r2SCAN meta-GGA run on amorphous InGaZnO4, Ga atom (bonded to 4 O; 3.42 Å from the defect) at an O vacancy holding one H (charge -1; as H on metal; the missing O was bonded to 1 In and 3 Zn; nearest metals In at 1.4 Å, Zn at 2.2 Å, Zn at 2.4 Å, Zn at 3.0 Å and In at 3.2 Å) (remark: such values missed their lab check; a learned potential made the glass; metals trap two of the electrons, and in HSE06 such forms are almost never as stable as charge +1; includes a lasting rearrangement of the glass) finished: C_Q (e²qQ/h) of ⁷¹Ga = 9.5 MHz, ηQ = 0.12